amorphous InGaZnO4 with a low mass density of 4.75 g cm⁻³, O atom (neighbours Ga at 1.83 Å (which has 4 O), Zn at 2.00 Å (4 O), In at 2.06 Å (5 O)), defect-free, quenched sample 7, 1 eV broadening, energy scale calibrated to ZnO's measured peak
functional: r2SCAN with half a core hole
remark: not checked against measurements; a learned potential made the glass
cross section at the 1st of 4 maxima in the O K-edge NEXAFS spectrum: 1.27 Mb
X-ray absorption cross-section σ at the 2nd of 4 O K-edge peaks: 1.07 Mb
O K-edge absorption cross section at the 3rd of 4 peaks: 0.45 Mb
photoabsorption cross-section σ at O K-edge peak 4 of 4: 0.49 Mb